With r2SCAN+rVV10, we obtain for monoclinic Tl2TeO3 (P21/c, monoclinic) an occupation n_5p per Te atom of 2.0, a centroid of the occupied Te 5p PDOS (E_VBM = 0) of -4.22 eV, an occupation n_2p per O atom of 4.9 and a centroid of the occupied O 2p PDOS (E_VBM = 0) of -2.66 eV.
Calculations on monoclinic Ni5Cu7 (C2/m, monoclinic) with r2SCAN yield an occupation n_3d per Ni atom of 8.9, a centroid of the occupied Ni 3d PDOS (EF = 0) of -1.71 eV, an occupation n_3d per Cu atom of 9.8 and a centroid of the occupied Cu 3d PDOS (EF = 0) of -3.00 eV.